At the r²SCAN level, H on C's site in 3C-SiC (F-43m) (neutral, 1 unpaired electron, H relaxed off the site) shows a hydrogen–silicon separation (2 closest Si atoms neighbouring H or its initial position) of 1.63 Å, a k_stretch(H–Si) for the 2 nearest Si neighbouring H or its starting site of 2.5 eV/Å², a H···Si contact distance for the 3rd to 4th closest of the Si atoms adjacent to H or to its site before relaxation of 2.53 Å and a k_stretch(H–Si) for the 3rd–4th closest Si to H among those adjacent to it or to its initial site of 0.8 eV/Å².